Computed values

r²SCAN run on TiCuAl2 (space group P4/mmm) finished: formation energy from the elements = -0.41 eV/atom